With GGA-PBEsol, we obtain for FeCo3Al2 (space group P4/mmm) (remark: doubtful) a spin polarisation in the vicinity of the Fermi level of 20.93 %.
Calculations on C15 PuNi2 (space group Fd-3m) with DFT-LDA yield a spin polarisation in the vicinity of the Fermi level of 80.49 % and a highest spin magnetic moment among all atomic sites of 4.435 μ_B.